compound, method, Hirshfeld charge at the W center of the product [e], Hirshfeld charge at the Ge center of the product [e]
gas-phase insertion WH2Cp2 + GeH2 → WH(GeH3)Cp2, ωB97X-D3(BJ), 0.16, 0.08